First-principles data

crystal & space group & system & method & remark & result \\
\hline
monoclinic HfO2 & P21/c & C on O's site next to La on Hf's site, on the O site with 3 Hf neighbours at a mean 2.08 Å, net spin 1 μB at charge +2 and 2 μB at charge +1, in a metastable form at charge +2 & r2SCAN + one-dimensional multiphonon theory with HSE06 coupling & it has rearranged away from the named sites; one charge is never the lowest (negative U); from an extrapolated curve; other routes probably dominate; such values missed their lab check badly, and real capture can be far faster & direct multiphonon electron capture cross-section at 300 K, charge state +2 3.4e-18 cm² \\
alpha-AlF3 (01-12), 5-fold coordinated site & - & ligand transfer F* + Zn(C2H5)2 → C2H5* + ZnF(C2H5), which hands C2H5 to a top Al atom (originally bonded to 5 F), 1.92 nm² cell & r2SCAN+rVV10 & this method missed its lab check on barriers; a lower path may exist; the product has a lower form & overall energy barrier, desorption included (largest energy rise from any state to any later state) 3.18 eV \\
on Ir(100), the step Ir(cyclo-CCHCHCHCH)(CO)2(a) → Ir(CO)2(a) + cyclo-CCHCHCHCH(a) & - & - & optB88-vdW//rev-vdW-DF2 & the same calculation in rev-vdW-DF2 missed its lab check; an adsorbate's ring lies on the surface, and has nearly left its metal & activation barrier relative to the adsorbed reactant 0.73 eV \\
clean ruthenium (0001) surface & - & ordered monolayer of the sulfonic acid C10H5F17O3S (R-SO3H → RSO3* + ½ H2, R = 1H,1H,2H,2H-perfluorodecyl), 3.17 molecules per nm², 2 per cell & BEEF-vdW on rev-vdW-DF2 geometries & this kind of calculation missed its lab check; such changes were mostly too negative & coating-induced work function change -0.60 eV \\
GaAs & - & defect pair of an arsenic-on-gallium antisite defect and a tin atom occupying a gallium lattice site, charge +1 & r²SCAN & such values missed their lab check; one k-point can split like atoms by about 0.3 eV & defect-induced change in the 3d binding energy of one arsenic atom 1.8 Å from the center of the defect (initial-state model, relative to the perfect crystal) -0.11 eV; defect-induced change in the 3d binding energy of one arsenic atom 2.1 Å from the center of the defect (initial-state model, relative to the perfect crystal) 1.26 eV; As 3d binding-energy shift from the defect-free crystal in the initial-state approximation (average of 2 atoms 2.6 Å from the defect center) 0.59 eV; defect-induced change in the 3d binding energy of one arsenic atom 3.5 Å from the center of the defect (initial-state model, relative to the perfect crystal) 0.56 eV; As 3d binding-energy shift from the defect-free crystal in the initial-state approximation (average of 2 atoms 3.9 Å from the defect center) 0.44 eV; defect-induced change in the 3d binding energy of one arsenic atom 5.0 Å from the center of the defect (initial-state model, relative to the perfect crystal) 0.19 eV \\
reaction Ti(CH3)Cl3* + Al* → Ti(CH3)Cl2* + AlCl* on Al-terminated γ-TiAl(110) precovered with 17.5 Al per nm² & - & 1.37 nm² cell & RPBE//rev-vdW-DF2 & only an estimate, as no saddle converged; the top lies below the separated reactants or products & transition-state energy relative to the separately adsorbed reactants -0.07 eV \\
amorphous In-Zn oxide (In:Zn = 2:1) & - & Zn atom (bonded to 5 O; to 4 O without the defect; 2.84 Å from the defect) at interstitial H (charge -1; as a hydroxyl; nearest metals Zn at 2.4 Å, In at 2.5 Å, Zn at 2.8 Å, Zn at 2.8 Å and Zn at 2.9 Å) & r²SCAN & such values missed their lab check; a learned potential made the glass; it may ionize in a larger cell; metals trap two of the electrons, and in HSE06 such forms are almost never as stable as charge +1; includes a lasting rearrangement of the glass & ⁶⁷Zn NQCC (C_Q) -9.6 MHz; electric field gradient asymmetry parameter 0.66 \\
amorphous 1:3:2 indium-gallium-zinc oxide & - & nearest metal to an H on metal at interstitial H (charge -1) & r2SCAN ΔSCF & not checked against measurements; a learned potential made the glass; without the cell's charged background, about 0.2 eV higher per unit of positive charge; some sites aren't minima in HSE06; some sites include a lasting rearrangement of the glass; most sites probably have a lower form & Zn 2p binding energy minus its mean value in the defect-free film (averaged over 14 Zn sites) -0.04 eV; lower end of the range of Zn 2p binding-energy shifts ΔE_b at 14 Zn sites (zero at the Zn mean of the film without defects) -0.42 eV; ΔBE(Zn 2p) relative to the Zn mean in the defect-free film (max of 14 Zn sites) 0.27 eV; Zn 2p XPS binding energy shift from the zinc average of the defect-free film, mean of the 11 sites coordinated to 3 O and 1 H 0.02 eV; Zn 2p XPS binding energy shift from the zinc average of the defect-free film, mean of the 3 sites coordinated to 4 O and 1 H -0.24 eV \\
one adsorbed W atom on an Zn(0001) substrate & - & - & r2SCAN+rVV10 & this method missed its lab check on barriers & minimum activation energy for surface diffusion by hopping 0.867 eV \\
a single Ni adatom on monolayer WS2 under 1.5% of biaxial tension & - & - & HSE06+D3(BJ)//r2SCAN+rVV10 & the same calculation in r2SCAN+rVV10 missed its lab check on metal adatoms; D3's coefficients switch near this geometry & energy change on adsorbing an isolated atom on the surface (negative if bound) -2.250 eV \\
fully NH-covered TiN(111), with NH on the N sites that continue the bulk lattice & - & F atom (in ClF, which has no bond to the surface; bonded to Cl) of reacted ClF3 (split into ClF2 (on Ti) and F (on Ti)), coverage 1.08 per nm² & r2SCAN on r2SCAN+rVV10 geometries & an idealized termination; other products may be lower; a charge-transfer final state, so the main line may lie higher & net Bader charge of the core-ionized fluorine atom, core-hole charge included 0.02 e; extra electrons in the adsorbate's Bader volumes with the core hole relative to the ground state (overestimate of charge transfer) 0.93 \\
Ru substituting for Co at the Σ9 (221)[1-10] symmetric tilt grain boundary in fluorite CoSi2 & - & 0.79 solute atoms per nm² & LAK + Landauer transport & the same calculation in r2SCAN missed its lab check on pure metals' clean boundaries; may not be converged & segregation-induced change in GB specific resistance -0.12 fΩ m²; area-specific resistance 1.94 fΩ m²; average electron reflection coefficient 61.0 %; Landauer–Büttiker conductance per unit area 0.3148 ×10¹⁵ S/m² \\
α-Al2O3 & - & gold atom occupying an aluminum lattice site, charge -1, spin 1/2, about C1 symmetry, nucleus: O with 3 Al at 1.78 to 1.90 Å and 1 Au at 2.42 Å, 2.42 Å from the atom with the most spin & HSE & - & p contribution to the site's PAW-sphere spin magnetisation -0.005 electrons \\
bixbyite In2O3 & No. 206 & cadmium atom occupying an indium lattice site, charge +1, spin 1, on the In site with 6 O at a mean 2.19 Å, about C2 symmetry, nucleus: O with 3 In at 2.19 to 2.29 Å and 1 Cd at 2.36 Å, with the most spin, mean of 2 alike & HSE & a lower, rearranged state exists & Fermi contact hyperfine coupling a_iso of ¹⁷O -19.5 MHz; ¹⁷O dipolar hyperfine coupling T (A∥ = a_iso + 2T) -48.9 MHz; ¹⁷O quadrupole coupling constant -10.6 MHz; asymmetry parameter η 0.09; Voronoi spin population of the atom 0.635 electrons; s-projected spin magnetization within the atom's PAW sphere 0.010 electrons \\
AlN & - & defect pair of a boron atom occupying an aluminum lattice site and the hydrogen interstitial, net spin 1 μB at charge 0 and 0 μB at charge -1, in a metastable form at charge 0 & DD-r2SCAN & one charge is never the lowest (negative U); such values missed their lab check & classical (Franck-Condon) emission energy for radiative electron capture at charge 0 3.29 eV; vertical electron photoionization energy of the defect in charge state -1 5.06 eV; vertical emission energy for radiative capture of a hole by the defect in charge state -1 1.58 eV; vertical photoionisation energy for hole release from charge state 0 3.36 eV \\
unpassivated CaO(100) surface & - & ligand transfer O* + Hhfac → O-H* + hfac*, which hands hfac to a top Ca atom (originally bonded to 5 O), 1.37 nm² cell & r2SCAN+rVV10 & not checked against measurements & product energy with respect to the separated reactants -3.14 eV \\
In-Ga-O in the amorphous phase (In:Ga at. ratio 1:5) & - & O atom (bonded to 1 In and 2 Ga; 3.43 Å from the defect) at an O vacancy holding one H (charge -1; as H on metal; the missing O was bonded to 1 In and 2 Ga; nearest metals Ga at 1.6 Å, Ga at 2.0 Å, In at 2.2 Å, Ga at 3.3 Å and Ga at 3.3 Å) & r²SCAN & such values missed their lab check; a learned potential made the glass; metals trap two of the electrons, and in HSE06 such forms are almost never as stable as charge +1 & NQCC C_Q for ¹⁷O 3.38 MHz; electric field gradient asymmetry parameter 0.50 \\
the third transition state in the aqueous cleavage of the Si-O bond of Si(OH)3-OB(OH)3⁻ (a cluster model of borosilicate glass) by HF2⁻ with NH4⁺ & - & 3 further explicit waters, etchant at 1 mol/L, its parts already together, associative path; at this point: Si-O breaks & ωB97M-V/SMD//B3LYP-D4 & - & Si(central)–O(leaving) Wiberg index 0.11; IAO-derived charge of the silicon center 1.95 e; q_IAO(leaving O) -0.77 e \\
decomposition of surface-bound O2 to 2 surface-bound oxygen atoms on the Rh(100) facet & - & - & harmonic transition-state theory on RPBE//rev-vdW-DF2 & it probably has a faster way to split; the saddle is mainly another motion than the bond's breaking & log10(k_1/s⁻¹), forward step, T = 200 °C 11.7; log10(k_1/s⁻¹), forward step, T = 300 °C 11.8; log10(k_1/s⁻¹), forward step, T = 400 °C 11.9; log₁₀(k_−1/s⁻¹), reverse step, per site with θ = 1 for each reacting adsorbate, T = 300 °C -7.2; log₁₀ of the surface reaction probability per collision from the gas phase at 300 °C 0.0 \\
interstitial H at the Σ9 (221)[1-10] symmetric tilt grain boundary in diamond-cubic Si & - & most stable interstitial site, charge -1, one solute atom per 1.33 nm² & r²SCAN & not checked against measurements; no finite-size charge correction; its zero is rough, as the thin grains aren't like the bulk & solute trapping energy relative to an interstitial site in bulk Si, negative if trapped -0.26 eV \\
α-cristobalite SiO2(101) with 4.9 single silanols per nm² & - & etch step (*CH2)2(*O)SiF + HF(g) + H2O(g) → (*CH2)2SiF2 + *OH + H2O(g) (HF breaking the Si-O back bond, with H2O as the proton's relay; CH2 in place of two of the site's O neighbours), 1.63 nm² cell & r2SCAN+rVV10 & this method missed its lab check on barriers; a higher saddle may lie on the way; a lower path may exist; the saddle covers only a later part of the step & activation energy from the adsorbed state 2.28 eV; saddle-point energy relative to the separated-reactant asymptote 0.88 eV \\
Ca single atom + V_S(top) in free-standing 1T-SnS2 monolayer & - & - & rev-vdW-DF2 on r2SCAN+rVV10 geometries & the same calculation in r2SCAN+rVV10 missed its lab check & energy at the top of the pass-through barrier, relative to the atom far from the sheet -3.05 eV; energy at the top of the pass-through path measured from the adatom state on the pristine monolayer 0.85 eV \\
monoclinic ZrO2 & No. 14 & defect pair of a germanium atom occupying a zirconium lattice site and a germanium atom occupying a zirconium lattice site, charge -1, spin 1/2, about C1 symmetry, nucleus: O with 1 Ge at 1.83 Å and 2 Zr at 2.11 to 2.18 Å, 1.83 Å from the atom with the most spin & r2SCAN on HSE06 geometries & this charge is never the stable one; in a test radical the isotropic part was over 25% off the all-electron value & Fermi contact hyperfine coupling a_iso of ¹⁷O -50.8 MHz; ¹⁷O dipolar hyperfine coupling T (A∥ = a_iso + 2T) -11.1 MHz \\
bare Ta(110) & - & ordered monolayer of the phosphonic acid C11H26NO3P (R-PO(OH)2 → RPO3H* + ½ H2, R = 11-aminoundecyl), 3.72 molecules per nm², 2 per cell & rev-vdW-DF2 & this kind of calculation missed its lab check; such tilts were far too large & mean θ_tilt (tail axis to surface normal) 49 deg \\
reaction of OH⁻ with Ge(OGeH3)2(GeH3)-GeH3 in water breaking the Ge-Ge bond (cluster model of Ge under native GeOx) & - & 3 further explicit waters, etchant at 1 mol/L, associative path & ωB97M-V/SMD//B3LYP-D4 & this method missed its lab check & Gibbs energy change ΔG for forming the prereaction complex from the separated reactants at 25 °C 31.0 kJ/mol; activation free energy from the separated reactants to the first transition state (Ge–O bond formation) at 25 °C 38.0 kJ/mol; Gibbs free energy of the first intermediate (adduct) relative to the separated reactants at 25 °C 25.4 kJ/mol; Gibbs energy change from the separated reactants to transition state 2 (Ge–Ge bond scission) at 25 °C 53.1 kJ/mol; G(INT2) − G(separated reactants) at 25 °C (bond broken, new group on the center) 44.5 kJ/mol; Gibbs free energy of TS3 (H transfer) relative to the separated reactants at 25 °C 71.8 kJ/mol \\
the aqueous cleavage of the Ge-Ge bond of GeH2(GeH3)-GeH3 (a cluster model of germanium) by OH⁻ & - & 1 further explicit water, etchant at 1 mol/L, direct path with no adduct & LC-ωPBE-D3(BJ)/SMD//B3LYP-D4 & this method missed its lab check; with so few waters the barrier may be far off; ωB97M-V's barriers for Ge and SiGe are far above those from measured etch rates & activation free energy at 25 °C (largest rise from the reactants or any earlier minimum) 98.6 kJ/mol; log₁₀(k_TST/s⁻¹) per bond (25 °C, [etchant] = 1 M) -4.5 \\
interstitial gallium near the interface between amorphous SiO2 and amorphous InGaZnO4 in model 2 & - & 0.9 Å into the amorphous InGaZnO4 from interface 2, bonded to 5 O at charge +3, bonded to 3 O + 1 Si at charge +1 & TASK & one site in one model; one charge is only metastable; not converged with the cell's size; an unsure charge correction; its depth differs with its charge; the same calculation in HSE06 missed its lab check & trap energy E_T − E_V for the +3/+2 transition, with respect to the a-InGaZnO4 valence band 4.33 eV \\
Si DB backed by three C atoms near the 4H-SiC(0001)/Al2O3 interface & - & 0.8 Å into the 4H-SiC from interface 1, the Si face, (0001), of 4H-SiC against Al2O3, total charge 0, reaction: Si• + NH3 → Si-NH2 + H & RPBE & one path at one site in one model; an end point may not be fully relaxed; the climb out of an intermediate well exceeds this barrier; more than one step, with one saddle converged; not checked against measurements & E_a,rev 0.97 eV \\
Ru2Al3 & I4/mmm & Ni on Al's site, the lowest of the inequivalent sites & PBEsol on r2SCAN geometries & not checked against measurements & solution energy of Ni relative to bulk Ni and bulk Al 1.59 eV \\
Sn-doped polar orthorhombic ZrO2 (Pca2₁) with Sn on 6.25% of cation sites & - & (001) film at -2% biaxial strain, one quasi-random Zr30Sn2O64 cell & GGA-PBEsol & not checked against measurements & theoretical band-gap energy (counting any defect levels) 3.65 eV \\
one excess Ge atom in hydrogenated a-Si with 10% H & - & charge 0, mean over cells & HSE06 on r2SCAN geometries & not checked against measurements; a learned potential made the glass; a saddle is unconfirmed; an electronic state is unsure; may be too low, as a lower state was found & barrier for 10 Å migration out of its deepest site 2.55 eV \\
aqueous Ge-Se scission with HBr as the etching species (GeH2(OH)-SeGeH3 cluster for GeSe) & - & 3 further explicit waters, etchant at 1 mol/L, its parts already together, direct path with no adduct & r2SCAN-D4/SMD//B3LYP-D4 & this method missed its lab check & Gibbs energy change ΔG for forming the prereaction complex from the separated reactants at 25 °C 9.5 kJ/mol; relative Gibbs energy of the post-reaction complex (25 °C, separated reactants as zero) 48.0 kJ/mol \\